DFT results

Compound; Case; Method; Remark; Result
BH3 on Ir(111) bearing a (2×2) quarter layer of O at fcc sites; coverage 0.98 per nm², reacted: split into B (on Ir and O), 2 × H (on Ir) and OH (with O from the surface, unbound), 3 B-H bonds opened; r2SCAN+rVV10; "not checked against measurements; counts from the monomer, though the vapour can be largely dimers; other products may be lower"; reactive adsorption energy E_ads vs. gas-phase adsorbate (more negative = stronger binding) -4.79 eV
electron-induced loss of a singly charged hydrogen cation from gas-phase SnH2(SiH3) leaving neutral SnH(SiH3) and 2 free electrons; -; ωB97M-V//ωB97X-D3(BJ); not checked against measurements; minimum energy thermochemically required for the reaction at 0 K 15.60 eV
F atom adsorbed on the surface of a freestanding 1T-PtSe2 monolayer; -; HSE; such values missed their lab check; "trap level Et − Ev (0/+) 0.61 eV; trap depth Ec − Et (0/+) 1.37 eV; Fermi-level position of the +1/0 charge-state transition, with the vacuum level as zero -5.52 eV; trap level Et − Ev (−/0) 1.31 eV; trap depth Ec − Et (−/0) 0.67 eV; Fermi-level position of the 0/-1 charge-state transition, with the vacuum level as zero -4.83 eV"
Ru(0001)-p(2×2)-O (θ = 1/4, hcp sites); "surface Ru atom (bonded to O and 9 Ru, and to Hf of the adsorbate; 1.2 Å below the adsorbate-free surface's top heavy atom; one of 2 alike) beside the adsorbed product of the step Hf(NMe2)4 → Hf(NMe2)3* + NMe2*, at a coverage of 0.99/nm²"; RPBE ΔSCF on r2SCAN+rVV10 geometries; "its lab check passed, but had no case like this; the product may have lower forms"; "Ru 3d5/2 XPS peak position on a Fermi-referenced binding-energy scale calibrated with one measured line 279.91 eV; ΔEB(Ru 3d5/2) relative to the substrate line -0.09 eV"